Simulation summary

We ran HSE06 (partly with r2SCAN force constants) + T-matrix and Boltzmann transport on palladium at the carbon position in zinc-blende SiC (1×10²⁰ cm⁻³ of defects in the +2 charge state, neglecting phonon-carrier scattering) (remark: the same calculation in r2SCAN missed its lab check on dopants that give free carriers; from a small supercell, whose images affect the defect strongly) and found that its mode-averaged phonon scattering rate at 2 THz due solely to defect-induced mass disorder is 0.94 ns⁻¹, its mode-averaged phonon scattering rate at 3 THz due solely to defect-induced mass disorder is 7.3 ns⁻¹, its mode-averaged phonon scattering rate at 4 THz due solely to defect-induced mass disorder is 48 ns⁻¹, its mode-averaged phonon scattering rate at 6 THz due solely to defect-induced mass disorder is 340 ns⁻¹, its mode-averaged phonon scattering rate at 8 THz due solely to defect-induced mass disorder is 89 ns⁻¹ and its mode-averaged phonon scattering rate at 12 THz due solely to defect-induced mass disorder is 70 ns⁻¹.